Simulation summary

## the transition state of the gas-phase protolysis Nb(CH3O)5 + HCl → Nb(CH3O)4Cl + CH3OH, singlet path
ωB97X-D3(BJ) results
r_Nb–O (breaking bond): 2.13 Å
Mayer bond order of the breaking Nb–O bond: 0.49
r_H–Cl (breaking bond): 1.65 Å
Mayer bond order of the breaking H–Cl bond: 0.50
distance between the Nb and Cl atoms of the bond being made: 3.91 Å
forming-bond Nb-Cl Mayer BO: 0.09